Task: estimate the rev-vdW-DF2 result for an ordered monolayer of the phosphonic acid C6H7O3P (R-PO(OH)2 → RPO3H* + H*, R = phenyl, H* on a surface anion) on bare (-111)-oriented monoclinic HfO2 surface (4.58 × 10¹⁴ molecules/cm², 2 per cell) (remark: not checked against measurements; a proton has passed between the heads, so the equation gives their average form).
Answer: average reaction energy per adsorbate (uncoated surface and gas as reference, negative = favourable) -2.84 eV and reaction energy per unit area relative to the uncoated surface and gas-phase molecules (negative = favorable) -13.0 eV/nm²